According to a learned potential, harmonic, on a structure that the potential relaxed and DFT didn't, tetragonal ruthenium tetraboride (#137) has a wavenumber of the lowest-lying q = 0 optical phonon computed with an ML potential (negative for an unstable mode) of 231 1/cm, a MLIP highest zone-center phonon frequency without the non-analytical correction of 834 1/cm, a lowest vibrational wavenumber among modes that double the unit cell (machine-learned force field, negative when imaginary) of 107 1/cm, a most negative phonon frequency (MLIP, 0 if no imaginary modes) of 0 1/cm, an upper limit of the phonon spectrum predicted by an ML potential of 834 1/cm and a MLIP-predicted mean phonon wavenumber of 521 1/cm.
At the PET-MAD, harmonic, on a structure that the potential relaxed and DFT didn't level, tetragonal La5Ni2As (#140) shows a wavenumber of the lowest-lying q = 0 optical phonon computed with an ML potential (negative for an unstable mode) of -17 1/cm, a MLIP highest zone-center phonon frequency without the non-analytical correction of 138 1/cm, a lowest vibrational wavenumber among modes that double the unit cell (machine-learned force field, negative when imaginary) of -21 1/cm, a most negative phonon frequency (MLIP, 0 if no imaginary modes) of -21 1/cm and an upper limit of the phonon spectrum predicted by an ML potential of 139 1/cm.
At the PET-OMat, harmonic, on a structure that the potential relaxed and DFT didn't level, LaMoGa (Pmmn) shows a wavenumber of the lowest-lying q = 0 optical phonon computed with an ML potential (negative for an unstable mode) of 3 1/cm, a MLIP highest zone-center phonon frequency without the non-analytical correction of 257 1/cm, a lowest vibrational wavenumber among modes that double the unit cell (machine-learned force field, negative when imaginary) of 2 1/cm, a most negative phonon frequency (MLIP, 0 if no imaginary modes) of 0 1/cm, an upper limit of the phonon spectrum predicted by an ML potential of 260 1/cm and a MLIP-predicted mean phonon wavenumber of 125 1/cm.
At the PET-MAD, harmonic, on a structure that the potential relaxed and DFT didn't level, Sr2SnWO6 (R-3) shows a wavenumber of the lowest-lying q = 0 optical phonon computed with an ML potential (negative for an unstable mode) of 13 1/cm, a MLIP highest zone-center phonon frequency without the non-analytical correction of 862 1/cm, a lowest vibrational wavenumber among modes that double the unit cell (machine-learned force field, negative when imaginary) of 6 1/cm, a most negative phonon frequency (MLIP, 0 if no imaginary modes) of 0 1/cm, an upper limit of the phonon spectrum predicted by an ML potential of 862 1/cm and a MLIP-predicted mean phonon wavenumber of 310 1/cm.
At the PET-MAD, harmonic, on a structure that the potential relaxed and DFT didn't level, monoclinic BaSnSb2S6 (#15) shows a wavenumber of the lowest-lying q = 0 optical phonon computed with an ML potential (negative for an unstable mode) of 17 1/cm, a MLIP highest zone-center phonon frequency without the non-analytical correction of 364 1/cm, a lowest vibrational wavenumber among modes that double the unit cell (machine-learned force field, negative when imaginary) of 9 1/cm, a most negative phonon frequency (MLIP, 0 if no imaginary modes) of 0 1/cm, an upper limit of the phonon spectrum predicted by an ML potential of 364 1/cm and a MLIP-predicted mean phonon wavenumber of 175 1/cm.
According to PET-MAD, harmonic, on a structure that the potential relaxed and DFT didn't, BaYZrPdAu (I4/mmm) has a wavenumber of the lowest-lying q = 0 optical phonon computed with an ML potential (negative for an unstable mode) of 3 1/cm, a MLIP highest zone-center phonon frequency without the non-analytical correction of 189 1/cm, a lowest vibrational wavenumber among modes that double the unit cell (machine-learned force field, negative when imaginary) of 1 1/cm, a most negative phonon frequency (MLIP, 0 if no imaginary modes) of 0 1/cm, an upper limit of the phonon spectrum predicted by an ML potential of 189 1/cm and a MLIP-predicted mean phonon wavenumber of 90 1/cm.
According to PET-MAD, harmonic, on a structure that the potential relaxed and DFT didn't, monoclinic MoNiIrSi2 (#11) has a wavenumber of the lowest-lying q = 0 optical phonon computed with an ML potential (negative for an unstable mode) of 4 1/cm, a MLIP highest zone-center phonon frequency without the non-analytical correction of 485 1/cm, a lowest vibrational wavenumber among modes that double the unit cell (machine-learned force field, negative when imaginary) of -5 1/cm and an upper limit of the phonon spectrum predicted by an ML potential of 508 1/cm.
According to PET-MAD, harmonic, on a structure that the potential relaxed and DFT didn't, ScRu3Ge (Pnma) has a wavenumber of the lowest-lying q = 0 optical phonon computed with an ML potential (negative for an unstable mode) of 71 1/cm, a MLIP highest zone-center phonon frequency without the non-analytical correction of 286 1/cm, a lowest vibrational wavenumber among modes that double the unit cell (machine-learned force field, negative when imaginary) of 44 1/cm, a most negative phonon frequency (MLIP, 0 if no imaginary modes) of 0 1/cm, an upper limit of the phonon spectrum predicted by an ML potential of 295 1/cm and a MLIP-predicted mean phonon wavenumber of 184 1/cm.
At the PET-MAD, harmonic, on a structure that the potential relaxed and DFT didn't level, orthorhombic Ca3Ag4Si3 (#38) shows a wavenumber of the lowest-lying q = 0 optical phonon computed with an ML potential (negative for an unstable mode) of 16 1/cm, a MLIP highest zone-center phonon frequency without the non-analytical correction of 304 1/cm, a lowest vibrational wavenumber among modes that double the unit cell (machine-learned force field, negative when imaginary) of 8 1/cm, a most negative phonon frequency (MLIP, 0 if no imaginary modes) of 0 1/cm, an upper limit of the phonon spectrum predicted by an ML potential of 310 1/cm and a MLIP-predicted mean phonon wavenumber of 162 1/cm.
At the PET-MAD, harmonic, on a structure that the potential relaxed and DFT didn't level, trigonal TiCoNi2Sb4 (#156) shows a wavenumber of the lowest-lying q = 0 optical phonon computed with an ML potential (negative for an unstable mode) of 6 1/cm, a MLIP highest zone-center phonon frequency without the non-analytical correction of 318 1/cm, a lowest vibrational wavenumber among modes that double the unit cell (machine-learned force field, negative when imaginary) of 3 1/cm, a most negative phonon frequency (MLIP, 0 if no imaginary modes) of 0 1/cm, an upper limit of the phonon spectrum predicted by an ML potential of 318 1/cm and a MLIP-predicted mean phonon wavenumber of 163 1/cm.
According to PET-MAD, harmonic, on a structure that the potential relaxed and DFT didn't, monoclinic Ca3Ga3As4 (#10) has a wavenumber of the lowest-lying q = 0 optical phonon computed with an ML potential (negative for an unstable mode) of 51 1/cm, a MLIP highest zone-center phonon frequency without the non-analytical correction of 279 1/cm, a lowest vibrational wavenumber among modes that double the unit cell (machine-learned force field, negative when imaginary) of 25 1/cm, a most negative phonon frequency (MLIP, 0 if no imaginary modes) of 0 1/cm, an upper limit of the phonon spectrum predicted by an ML potential of 281 1/cm and a MLIP-predicted mean phonon wavenumber of 156 1/cm.
According to PET-MAD, harmonic, on a structure that the potential relaxed and DFT didn't, trigonal Li6O2(O2) (#164) has a wavenumber of the lowest-lying q = 0 optical phonon computed with an ML potential (negative for an unstable mode) of -170 1/cm, a MLIP highest zone-center phonon frequency without the non-analytical correction of 933 1/cm, a lowest vibrational wavenumber among modes that double the unit cell (machine-learned force field, negative when imaginary) of -170 1/cm, a most negative phonon frequency (MLIP, 0 if no imaginary modes) of -170 1/cm and an upper limit of the phonon spectrum predicted by an ML potential of 943 1/cm.